{"formula": "Ti2Se3", "sg": "P21/m, no. 11", "case": "(0 1 0) face, 8.8 Å film", "xc": "HSEsol", "calculated E_g [eV]": 0.0}
{"formula": "InGaTeS5", "sg": "P1", "xc": "WC", "calculated E_g [eV]": 1.9}
{"formula": "YCuBC", "sg": "P4/nmm, no. 129", "case": "(1 0 0) face, 3.5 Å film", "xc": "HISS", "calculated E_g [eV]": 0.0}
{"formula": "W2Ga2Al7", "sg": "C2/m, no. 12", "case": "(0 1 0) face, 4.1 Å film", "xc": "rMS-RPBEl", "calculated E_g [eV]": 0.0}
{"formula": "Ag4Al3", "sg": "R3m", "xc": "SCAN+rVV10", "calculated E_g [eV]": 0.0}
{"formula": "SrTe2", "sg": "C2/c", "xc": "DFT (r2SCAN)", "calculated E_g [eV]": 0.4}
{"formula": "Mg5Ga2", "sg": "C2/c, no. 15", "xc": "hybrid DFT (HSE06)", "calculated E_g [eV]": 0.0}
{"formula": "FeGa2Al6", "sg": "P-62m, no. 189", "case": "(10-10) face, 12.1 Å film", "xc": "MS-B86bl", "calculated E_g [eV]": 0.0}
{"formula": "AgSnSb", "sg": "F-43m", "case": "(110) surface, 9.5 Å film", "xc": "hybrid DFT (HSE06)", "calculated E_g [eV]": 0.0}
{"formula": "Mo3IrPt2", "sg": "P2/m, no. 10", "case": "(0 0 1) face, 13.3 Å film", "xc": "hybrid DFT (HSE06)", "calculated E_g [eV]": 0.0}
{"formula": "TaAs", "sg": "P63/mmc", "case": "(10-10) surface, 11.6 Å film", "xc": "hybrid DFT (HSE06)", "calculated E_g [eV]": 0.0}
{"formula": "InAl3As3P", "sg": "Pm, no. 6", "xc": "DFT (PBEsol)", "calculated E_g [eV]": 1.1}
{"formula": "BiSbSeTe2", "sg": "Cm, no. 8", "case": "sheet, 2 layers", "xc": "r2SCAN+D4", "calculated E_g [eV]": 0.6}
{"formula": "WIr2Ga", "sg": "P4/mmm, no. 123", "xc": "HSEsol+SOC", "calculated E_g [eV]": 0.0}
{"formula": "Zn4O3S", "sg": "I-42m, no. 121", "case": "(1 0 0) face, 11.9 Å film", "xc": "hybrid DFT (HSE06)", "calculated E_g [eV]": 1.1}
{"formula": "TiSnS3Se", "sg": "Pm, no. 6", "case": "sheet, 1 layer", "xc": "HSE06+D3", "calculated E_g [eV]": 1.2}